Computed values

When TeSe3O12 in P2 (+3% shear strain between [001] and [010]) is calculated with PBEsol, the theoretical energy gap is 1.02 eV. We ran DD-r2SCANH on monoclinic BaGeAs2O8 in C2/m ((001)-plane biaxial strain: +1%, cell clamped out of plane) and found that its theoretical energy gap is 6.91 eV. We ran HSE06 on Pd3Au in I4/mmm (at 8 GPa) and found that its theoretical energy gap is 0.00 eV. We ran HSEsol on Ga2AlN2P in P3m1 (-1% biaxial strain in the (11-20) plane) and found that its theoretical energy gap is 0.00 eV. When tetragonal VCrW in I4mm is calculated with HSE06, the theoretical energy gap is 0.00 eV. When tetragonal Ag2Al3 in I4/mmm (in the Ru2Al3 lattice) is calculated with HSE06, the theoretical energy gap is 0.00 eV. When monoclinic Ag2ZnSiS2Te2 in C2 is calculated with HSE06, the theoretical energy gap is 1.64 eV. When rhombohedral ordered Ga0.75Al0.25P0.25As0.75 in R3m (+2.4% equibiaxial strain in (11-20)) is calculated with HSE06, the theoretical energy gap is 1.36 eV.